DFT results

With GGA-PBE, we obtain for a neutral tellurium antisite on the platinum site in PtTe (space group R$\bar{3}$m, No. 166) (cell size N$_{atoms}$ = 28) a density of states N(E) averaged over approximately E$_{F}$ ± 0.4 eV of 0.469 states/eV per atom.